Simulation summary

- HfZrO4 in P2_1, no. 4, Al_i defect, chemically ordered alloy: DFT-r2SCAN distance from the Al atom to its nearest neighbour, O (charge +3) 1.81 Å, distance from the Al atom to its nearest neighbour, O (charge +2) 1.82 Å, distance from the Al atom to its nearest neighbour, O (charge +1) 1.80 Å, distance from the Al atom to its nearest neighbour, O (charge 0) 1.82 Å, distance from the Al atom to its nearest neighbour, O (charge -1) 1.83 Å